[DFT-LDA] polar orthorhombic (Pca21) Hf0.75Zr0.25O2 with uncompensated vacancies on 4.69% of the O sites, stress-free, one quasi-random Hf24Zr8O61 cell, single domain, axis 1 the long one and 3 along the polarization as counted from fluorite (remark: not checked against measurements): piezoelectric coefficient e33 = -1.88 C m⁻², piezoelectric coefficient e31 = -0.97 C m⁻², piezoelectric coefficient e32 = -1.36 C m⁻², piezoelectric coefficient e15 = -0.11 C m⁻², piezoelectric coefficient e24 = 0.71 C m⁻²
[DFT (PBEsol)] polar orthorhombic (Pca21) ZrO2 with Ce on 6.25% of the cation sites, (001) film at -1% biaxial strain, one quasi-random Zr30Ce2O64 cell, single domain, axis 1 the long one and 3 along the polarization as counted from fluorite (remark: not checked against measurements): piezoelectric coefficient e33 = -1.34 C m⁻², piezoelectric coefficient e31 = -1.05 C m⁻², piezoelectric coefficient e32 = -1.79 C m⁻², piezoelectric coefficient e15 = -0.10 C m⁻², piezoelectric coefficient e24 = 0.84 C m⁻²